We ran r²SCAN+rVV10 on tetragonal Ba4In2Se2S5 (P4/mbm, tetragonal) and found that its square root of the per-axis mean-square displacement (MSD) of Ba at 298 K is 0.109 Å, its square root of the per-axis mean-square displacement (MSD) of In at 298 K is 0.106 Å, its square root of the per-axis mean-square displacement (MSD) of Se at 298 K is 0.121 Å and its square root of the per-axis mean-square displacement (MSD) of S at 298 K is 0.111 Å.
We ran r²SCAN+U on tetragonal Ba2CoF6 (I4/mmm, tetragonal) (remark: has imaginary modes) and found that its largest imaginary phonon frequency is -83 1/cm, its ω_max is 511 1/cm and its maximum longitudinal phonon frequency at the Gamma point is 509 1/cm.